Compound; System; Theory; Remark; Stable charge state at the Ge VBM [e]; Charge state of lowest formation energy at the Ge conduction band minimum [e]
interstitial H near the SiO2/Ge(001) interface; within amorphous SiO2, 2.4 Å off interface 2, attached to 1 O in charge state q = +1, to 1 H in charge state q = -1; r²SCAN; "one site in one model; shallow levels aren't counted; the defect moves or rebonds away from this site; its depth differs with its charge"; 1; -1